DFT (r2SCAN) run on KLiS2O7 (C2) finished: density = 2.30 g/cm³, energy above competing phases = 30 meV/atom, cohesive energy = 4.31 eV/atom
r2SCAN+rVV10 run on TaTiS4 (P2/m) finished: density = 5.10 g/cm³, energy above competing phases = -6 meV/atom, cohesive energy = 5.63 eV/atom, states at Fermi level = 0.37 per eV per atom